Q: What does r²SCAN give for neutral $\mathrm{V_{O}}$ (next to 1 Mn and 1 W) in trigonal Ba$_{3}$Mn$_{2}$O$_{9}$W in No. 164 (30-site supercell)?
A: The average nearest-neighbor outward relaxation at the defect site is 0.107 Å and the largest host-atom relaxation distance is 0.150 Å.

Q: What does r²SCAN give for neutral $\mathrm{V_{Au}}$ (9-fold site) in hexagonal Au$_{4}$Mg$_{6}$Sr in No. 187 (33-site supercell)?
A: The average nearest-neighbor outward relaxation at the defect site is -0.002 Å and the largest host-atom relaxation distance is 0.041 Å.

Q: What does HSE give for neutral $\mathrm{V_{In}}$ (site 3 of 4) in monoclinic GaIn$_{4}$N$_{6}$Sc in No. 8 (36-site supercell)?
A: The average nearest-neighbor outward relaxation at the defect site is 0.161 Å and the largest host-atom relaxation distance is 0.237 Å.

Q: What does r²SCAN give for neutral $\mathrm{V_{Pd}}$ (8-fold site) in rhombohedral In$_{4}$Pd$_{3}$Pt in No. 166 (32-site supercell)?
A: The average nearest-neighbor outward relaxation at the defect site is -0.044 Å and the largest host-atom relaxation distance is 0.045 Å.

Task: estimate the r²SCAN result for neutral $\mathrm{V_{P}}$ (site 3 of 4) in monoclinic ordered Ga$_{1.25}$Al$_{0.75}$NP in No. 6 (32-site supercell).
Answer: average nearest-neighbor outward relaxation at the defect site -0.154 Å and largest host-atom relaxation distance 0.272 Å

Q: What does r²SCAN give for neutral $\mathrm{V_{Zr}}$ in rhombohedral N$_{2}$Zr$_{3}$ in No. 167 (30-site supercell)?
A: The average nearest-neighbor outward relaxation at the defect site is 0.156 Å and the largest host-atom relaxation distance is 0.240 Å.

Task: estimate the GGA-PBEsol result for a neutral Li vacancy (site 1 of 3) in Li3VOF5 in P1 (30-atom cell).
Answer: average nearest-neighbor outward relaxation at the defect site 0.106 Å and largest host-atom relaxation distance 0.342 Å

Q: What does r²SCAN give for a neutral Ti-on-Ru antisite (site 2 of 3) in Ti3Ta2NbRu6 in I4mm (24-atom cell)?
A: The average nearest-neighbor outward relaxation at the defect site is -0.010 Å and the largest host-atom relaxation distance is 0.030 Å.